First-principles data

## NaCl-type baria
G0W0 from r²SCAN, before the exciton results
calculated G₀W₀ quasiparticle gap (excitonic effects neglected): 3.82 eV

## C11H9BN2F4 (P1)
G0W0 from r²SCAN, before the exciton results
calculated G₀W₀ quasiparticle gap (excitonic effects neglected): 4.03 eV

## HgTiO3 (R3c)
G0W0 from r²SCAN, before the exciton results
calculated G₀W₀ quasiparticle gap (excitonic effects neglected): 2.63 eV

## C4H4BBr (P2_12_12)
G0W0 from r²SCAN, before the exciton results
calculated G₀W₀ quasiparticle gap (excitonic effects neglected): 4.23 eV

## Th5SnO12 (Pca2_1)
G0W0 from r²SCAN, before the exciton results
calculated G₀W₀ quasiparticle gap (excitonic effects neglected): 4.42 eV

## C12H14BN (P1)
G0W0 from r²SCAN, before the exciton results
calculated G₀W₀ quasiparticle gap (excitonic effects neglected): 3.46 eV

## BeAl4Te7 (P21)
G0W0 from r²SCAN, before the exciton results
calculated G₀W₀ quasiparticle gap (excitonic effects neglected): 2.49 eV

## (Te2S2)(SO3F)2 (P-1)
G0W0 from r²SCAN, before the exciton results
calculated G₀W₀ quasiparticle gap (excitonic effects neglected): 3.15 eV

## Si3O6At (C2/m)
G0W0 from r²SCAN, before the exciton results
calculated G₀W₀ quasiparticle gap (excitonic effects neglected): 4.39 eV

## CaMg2P2 (P-3m1)
G0W0 from r²SCAN, before the exciton results
calculated G₀W₀ quasiparticle gap (excitonic effects neglected): 2.63 eV

## Tl2Ta3NbO11 (C222_1)
G0W0 from r²SCAN, before the exciton results
calculated G₀W₀ quasiparticle gap (excitonic effects neglected): 3.07 eV

## GeNbCl6F2 (C2/m)
G0W0 from r²SCAN, before the exciton results
calculated G₀W₀ quasiparticle gap (excitonic effects neglected): 4.21 eV

## C12H11BNF3 (P1)
G0W0 from r²SCAN, before the exciton results
calculated G₀W₀ quasiparticle gap (excitonic effects neglected): 4.24 eV

## NaAlSi6O(CN2)4N6 (P2_1)
G0W0 from r²SCAN, before the exciton results
calculated G₀W₀ quasiparticle gap (excitonic effects neglected): 7.10 eV

## CoSc3O6 (R-3)
G0W0 from r²SCAN, before the exciton results
calculated G₀W₀ quasiparticle gap (excitonic effects neglected): 3.40 eV

## LaGaN2 (P21/c)
G0W0 from r²SCAN, before the exciton results
calculated G₀W₀ quasiparticle gap (excitonic effects neglected): 3.90 eV

## BaYZrN3 (C2/c)
G0W0 from r²SCAN, before the exciton results
calculated G₀W₀ quasiparticle gap (excitonic effects neglected): 2.47 eV

## Na2B14P2O5N14H2 (P-1)
G0W0 from r²SCAN, before the exciton results
calculated G₀W₀ quasiparticle gap (excitonic effects neglected): 6.72 eV

## PdTc2O8 (P-4)
G0W0 from r²SCAN, before the exciton results
calculated G₀W₀ quasiparticle gap (excitonic effects neglected): 3.00 eV

## Si3O6S (Cmm2)
G0W0 from r²SCAN, before the exciton results
calculated G₀W₀ quasiparticle gap (excitonic effects neglected): 3.78 eV

## SnTe2S8O18F6 (P-1)
G0W0 from r²SCAN, before the exciton results
calculated G₀W₀ quasiparticle gap (excitonic effects neglected): 3.90 eV

## C11H10BN2F3 (P1)
G0W0 from r²SCAN, before the exciton results
calculated G₀W₀ quasiparticle gap (excitonic effects neglected): 3.96 eV

## HfTiNb4O8N4 (P2_1)
G0W0 from r²SCAN, before the exciton results
calculated G₀W₀ quasiparticle gap (excitonic effects neglected): 2.84 eV

## LaAgTi2O6 (R32)
G0W0 from r²SCAN, before the exciton results
calculated G₀W₀ quasiparticle gap (excitonic effects neglected): 3.18 eV

## PdRe2O8 (C2/c)
G0W0 from r²SCAN, before the exciton results
calculated G₀W₀ quasiparticle gap (excitonic effects neglected): 3.28 eV

## NaSbSeS (Cc)
G0W0 from r²SCAN, before the exciton results
calculated G₀W₀ quasiparticle gap (excitonic effects neglected): 2.12 eV